First-principles data

| Crystal | Space group | System | Functional | Remark | Result | experiment |
|---|---|---|---|---|---|---|
| AgScSe<sub>2</sub> | No. 122 | - | PBEsol | - | formation energy from the elements -0.9 eV atom⁻¹ | - |
| MgZnAl<sub>4</sub>O<sub>8</sub> | No. 160 | - | PBEsol | - | directionally averaged long-wavelength refractive index 1.831; birefringence (n<sub>e</sub> − n<sub>o</sub>) 0.004 | - |
| Hg<sub>3</sub>Cd<sub>3</sub>SeTe<sub>5</sub> | No. 156 | - | PBEsol | - | volume per atom 33 Å3/atom | - |
| Hg<sub>2</sub>GeSiAs<sub>4</sub> | No. 121 | same cell size and shape as Cd<sub>2</sub>GeSiAs<sub>4</sub> | PET-MAD-S 1.6 (machine-learned potential) | - | minimum optical phonon frequency ω<sub>min</sub> at the Γ point (imaginary modes negative) 46.90 cm⁻¹ | - |
| TiAu<sub>4</sub> | No. 87 | +0.75% [100] uniaxial strain | r2SCAN | - | unit-cell edge length c 3.951 Å; density 16.35 g/cm3; average distance from each atom to its closest neighbor 2.805 Å; minimum first-shell coordination distance d<sub>min</sub> of Au 2.790 Å; maximum distance from Au to its first-shell neighbors 3.059 Å; average Poisson strain -0.312 % | unstrained TiAu4 (NiMo4 type, I4/m): c = 3.976 Å |
| CdCu6In | P-6m2 | - | optB86b-vdW | - | formation energy from the elements 0.0 eV atom⁻¹ | - |
| tricobalt nitride | No. 182 | uniaxial strain ∥ [0001]: +1.5%, transverse dimensions constant | HSE06 | doubtful: the cell isn't fully relaxed | calculated electronic band gap 0.0 eV | - |
| NiPtF<sub>6</sub> | No. 148 | - | AM05 | - | calculated electronic band gap 0.7 eV | - |
| Ca<sub>2</sub>NiPt<sub>3</sub> | No. 166 | - | SCAN+rVV10 | - | density of states N(E) averaged over approximately E<sub>F</sub> ± 0.2 eV 0.741 states/eV per atom | - |
| MnCo<sub>4</sub>Ga<sub>3</sub> | No. 166 | -1.2% isotropic strain within the (0001) plane | HSE06 | doubtful: the run may have ended in a false, metastable or unconverged electronic or spin state | density of states N(E) averaged over approximately E<sub>F</sub> ± 0.2 eV 0.397 states/eV per atom; spin polarization ratio near the Fermi energy -43.36 %; maximum site-projected spin moment 3.950 μ_B; E<sub>strained</sub> − E<sub>unstrained</sub> 3.193 meV/atom; average in-plane normal stress (+ tensile, − compressive) -2.997 GPa | - |
| yttrium monosilicide | No. 11 | - | HSE12s | - | volume per atom 22 Å3/atom | - |
| CsK<sub>2</sub>PO<sub>4</sub> | No. 121 | at 5 GPa | DD-RSH-CAM | - | calculated min. direct gap 8.778 eV | - |
| Na<sub>2</sub>TaNb<sub>5</sub>O<sub>16</sub> | No. 1 | - | SevenNet-0 (machine-learned potential) | - | G<sub>VRH</sub> 46.15 GPa; E<sub>VRH</sub> 117.9 GPa; Poisson's ratio ν<sub>H</sub> in the Hill approximation 0.277; aggregate compressional wave velocity V<sub>P</sub> 5.417 km/s; polycrystalline shear wave velocity 3.007 km/s; θ<sub>D</sub>^el 425.8 K | - |
| MoW<sub>5</sub>Co<sub>2</sub> | No. 115 | - | r2SCAN | - | magnetic moment per atom 0.6 μ_B/atom | - |
| BaClBr | No. 62 | - | PBEsol | - | minimum optical phonon frequency ω<sub>min</sub> at the Γ point (imaginary modes negative) 18.43 cm⁻¹; mean high-frequency relative permittivity 3.415; directionally averaged long-wavelength refractive index 1.848 | - |
| Ba<sub>2</sub>Ag<sub>2</sub>PAs | No. 38 | - | r2SCAN | - | maximum zone-centre phonon frequency ω<sub>max</sub> of the modelled cell 250.6 cm⁻¹ | - |